| formula | space group | functional | result | lab value |
|---|---|---|---|---|
| CaSiO<sub>3</sub>-walstromite | - | r²SCAN | theoretical density 3.08 g/cm^3; formation energy with respect to competing phases 14 meV/atom; cohesive energy per atom 6.32 eV per atom | density = 2.85 g/cm³ (wollastonite, powder) |
| WV<sub>3</sub>In<sub>12</sub>O<sub>28</sub> | Imm2 | r²SCAN | theoretical density 6.73 g/cm^3; formation energy with respect to competing phases 57 meV/atom; cohesive energy per atom 4.97 eV per atom | - |
| half-Heusler BiNiSc | - | r2SCAN+rVV10 | theoretical density 8.77 g/cm^3; formation energy with respect to competing phases -136 meV/atom; cohesive energy per atom 4.58 eV per atom | - |
| Nd<sub>5</sub>LiS<sub>8</sub> | I-4 | HSE06 | theoretical density 5.27 g/cm^3; formation energy with respect to competing phases 14 meV/atom | - |